Calculated properties

| Compound | Space group | Case | Functional | Remark | Result |
|---|---|---|---|---|---|
| amorphous form of InGaZnO4 | - | Zn atom (with a share of the trapped electrons; neighbours O at 1.94 and 2.13 Å; H at 1.86 Å; nearest metal Ga at 2.46 Å; 1.75 Å from the defect) at an O vacancy holding one H (charge -1; as H on metal; the missing O was bonded to 1 In, 2 Ga and 1 Zn; nearest metals Zn at 1.8 Å, Ga at 2.2 Å, Ga at 2.4 Å, In at 2.5 Å and Ga at 2.9 Å) | HSE06 on r2SCAN geometries | such values missed their lab check; a learned potential made the glass; it may ionize in a larger cell; metals trap two of the electrons, and in HSE06 such forms are almost never as stable as charge +1; includes a lasting rearrangement of the glass; the sign means little, as η is near 1 | ⁶⁷Zn quadrupolar coupling constant C_Q -20.9 MHz; EFG asymmetry parameter η 0.98 |
| 4H-carborundum | P6_3mc, No. 186 | silver interstitial, spin-polarized, total moment 1 μB at charge state 0 and 0 μB at charge state -1, not the lowest-energy structure but a metastable one at charge state -1 | DD-r2SCAN | one charge is never the lowest (negative U) | acceptor level (0/−1) above E_v 2.76 eV; acceptor level (0/−1) below E_c 0.74 eV |